Calculated properties

We ran DFT-PBEsol on a (110)-oriented surface of fcc metallic rhodium (film thickness 5.3 Å) and found that its density of states within about 0.2 eV of the Fermi level is 2.315 states/eV per atom. When a (100)-oriented surface of WTaN2 (Imm2, no. 44) (film thickness 5.8 Å) is calculated with DFT-PBE, the density of states within about 0.2 eV of the Fermi level is 0.640 states/eV per atom. We ran rev-vdW-DF2 on an ultrathin sheet of CrCuTe2 (P-4m2, no. 115) (2-layer) and found that its density of states within about 0.2 eV of the Fermi level is 0.633 states/eV per atom, its spin polarisation near the Fermi level is 99.95 % and its largest spin moment on one atom is 2.992 μB. We ran LDA (VWN) on a (010)-oriented film of VTiS2 (thickness: approx. 12 Å, indexing: ordered cell) and found that its density of states within about 0.2 eV of the Fermi level is 0.660 states/eV per atom. We ran DFT-PBEsol on Al3CoPtIr (P4mm, no. 99) and found that its density of states within about 0.2 eV of the Fermi level is 0.380 states/eV per atom. When a (101)-oriented surface of Th3Si2 (P4/mbm, no. 127) (film thickness 5.4 Å) is calculated with DFT-PBEsol, the density of states within about 0.2 eV of the Fermi level is 1.229 states/eV per atom. When TiHf2CN2 (I4/mmm, no. 139) is calculated with DFT-PBE, the density of states within about 0.2 eV of the Fermi level is 0.281 states/eV per atom. When a (001)-oriented surface of SnCuAg (I4/mmm, no. 139) (film thickness 13.3 Å) is calculated with DFT-r2SCAN, the density of states within about 0.2 eV of the Fermi level is 0.428 states/eV per atom. We ran LDA (VWN) on a (110)-oriented surface of bcc tantalum metal (film thickness 9.3 Å) and found that its density of states within about 0.2 eV of the Fermi level is 1.326 states/eV per atom. When AuCd3 (Pm-3m) is calculated with revPBE, the density of states within about 0.2 eV of the Fermi level is 0.285 states/eV per atom. We ran DFT (LDA) on the (11-20) surface of AgCu2Sn (P-6m2) (8.1 Å film) (remark: doubtful: the cells may differ in a second way, such as a distortion that only some of them made, so their differences needn't come from the stated change) and found that its density of states within about 0.2 eV of the Fermi level is 0.301 states/eV per atom. When a (010)-oriented surface of AuPd2Mn3 (Cmmm, no. 65) (film thickness 18.1 Å) is calculated with DFT-PBEsol, the density of states within about 0.2 eV of the Fermi level is 0.674 states/eV per atom, the spin polarisation near the Fermi level is -54.45 % and the largest spin moment on one atom is 4.115 μB. We ran DFT-PBE on the (110) surface of NbNiSi (F-43m) (3.9 Å film) and found that its density of states within about 0.2 eV of the Fermi level is 1.219 states/eV per atom. When an ultrathin sheet of 1T-platinum diselenide (P-3m1, no. 164) (4-layer) is calculated with DFT-r2SCAN (remark: doubtful), the density of states within about 0.2 eV of the Fermi level is 0.135 states/eV per atom. When a (110)-oriented surface of Ni2Co2Fe (I4/mmm, no. 139) (film thickness 3.5 Å) is calculated with DFT-PBE, the density of states within about 0.2 eV of the Fermi level is 1.544 states/eV per atom, the spin polarisation near the Fermi level is -75.94 % and the largest spin moment on one atom is 2.911 μB. When SnNi3 (Pmmn, no. 59) is calculated with DFT-PBE (remark: doubtful), the density of states within about 0.2 eV of the Fermi level is 0.644 states/eV per atom. We ran DFT-r2SCAN on the (111) surface of Be3Mn (Pm-3m) (11.2 Å film) and found that its density of states within about 0.2 eV of the Fermi level is 0.379 states/eV per atom, its spin polarisation near the Fermi level is -5.82 % and its largest spin moment on one atom is 2.143 μB. When a (001)-oriented surface of Al2Ga (I4/mmm, no. 139) (film thickness 5.9 Å) is calculated with DFT (LDA) (remark: doubtful), the density of states within about 0.2 eV of the Fermi level is 0.501 states/eV per atom. When B2NAs (C2/m, no. 12) is calculated with DFT (LDA), the density of states within about 0.2 eV of the Fermi level is 0.131 states/eV per atom. When a (110)-oriented surface of B2 iron rhodium (Pm-3m, no. 221) (film thickness 8.5 Å) is calculated with DFT-PBEsol, the density of states within about 0.2 eV of the Fermi level is 0.859 states/eV per atom, the spin polarisation near the Fermi level is -62.89 % and the largest spin moment on one atom is 3.227 μB. When GaAgSeTe (P3m1, no. 156) is calculated with DFT-PBEsol, the density of states within about 0.2 eV of the Fermi level is 0.367 states/eV per atom and the mean Fermi velocity is 6.468 10⁵ m/s. We ran rev-vdW-DF2 on a (001) film of NiGe (about 9 Å thick, with Si for the outermost Ge) (remark: doubtful) and found that its density of states within about 0.2 eV of the Fermi level is 0.514 states/eV per atom. We ran DFT-PBEsol on a (110) film of Li2AgPb (about 9 Å thick, with Sb for the outermost Pb) and found that its density of states within about 0.2 eV of the Fermi level is 0.268 states/eV per atom. When antifluorite diiridium phosphide is calculated with DFT (LDA), the density of states within about 0.2 eV of the Fermi level is 0.310 states/eV per atom and the mean Fermi velocity is 9.650 10⁵ m/s.